Simulation summary

vdW-DF3-opt1 run on CaPdGa2Ge [I4mm] finished: average DOS within approximately ±0.2 eV of the Fermi level = 0.329 states/eV per atom
DFT (PBEsol) run on Hf5TaC6 [C2/m], (0 1 0) face, 4.9 Å film finished: average DOS within approximately ±0.2 eV of the Fermi level = 0.450 states/eV per atom
DFT (PBEsol) run on ordered MgIn0.8Al0.2 [P4/mmm], (1 1 0) face, 4.5 Å film (remark: doubtful) finished: average DOS within approximately ±0.2 eV of the Fermi level = 0.554 states/eV per atom
hybrid DFT (HSE06) run on VSn [I4/mmm] finished: average DOS within approximately ±0.2 eV of the Fermi level = 0.422 states/eV per atom, mean Fermi velocity ⟨vF⟩ = 5.159 10⁵ m/s
DFT (PBEsol) run on La5Ir2Zn5, (100) film, about 12 Å thick (on the ordered crystal's own axes), with Sm for the outermost La finished: average DOS within approximately ±0.2 eV of the Fermi level = 1.624 states/eV per atom, spin polarisation of the electronic states near the Fermi level = 48.91 %, largest local spin magnetic moment μ_spin = 5.730 μB
DFT (PBEsol) run on TiNb4Ge3 [I4/mcm], (101) surface, 4.5 Å film finished: average DOS within approximately ±0.2 eV of the Fermi level = 0.908 states/eV per atom
DFT (LDA) run on IrRh2Ni2Al5 [R3m], (11-20) face, 8.3 Å film finished: average DOS within approximately ±0.2 eV of the Fermi level = 0.441 states/eV per atom
DFT (r2SCAN) run on Ta5Rh4Pt [P4/mmm], (1 0 1) face, 8.4 Å film finished: average DOS within approximately ±0.2 eV of the Fermi level = 0.754 states/eV per atom
DFT (r2SCAN) run on La6RhSn2 [P-62m], (10-10) face, 7.3 Å film finished: average DOS within approximately ±0.2 eV of the Fermi level = 1.071 states/eV per atom
r²SCAN+rVV10 run on CrNi2 [I4/mmm], (0 0 1) face, 16.0 Å film finished: average DOS within approximately ±0.2 eV of the Fermi level = 1.172 states/eV per atom
SG4 run on Zr4TiZn [P4/mmm], (1 1 0) face, 6.5 Å film finished: average DOS within approximately ±0.2 eV of the Fermi level = 1.398 states/eV per atom
TM run on BaPtGa [P213], (0 0 1) face, 10.2 Å film finished: average DOS within approximately ±0.2 eV of the Fermi level = 0.493 states/eV per atom
HISS run on MgAgZn2 [I-4m2], (1 0 0) face, 6.1 Å film finished: average DOS within approximately ±0.2 eV of the Fermi level = 0.313 states/eV per atom
HSE03 run on Ru3RhPt2 [P3m1] finished: average DOS within approximately ±0.2 eV of the Fermi level = 0.856 states/eV per atom
hybrid DFT (HSE06) run on MgZrPtAg [F-43m], (110) surface, 9.3 Å film finished: average DOS within approximately ±0.2 eV of the Fermi level = 0.489 states/eV per atom
hybrid DFT (HSE06) run on Mn3Rh [Pm-3m], (1 1 1) face, 10.3 Å film finished: average DOS within approximately ±0.2 eV of the Fermi level = 0.404 states/eV per atom, spin polarisation of the electronic states near the Fermi level = -23.39 %, largest local spin magnetic moment μ_spin = 3.992 μB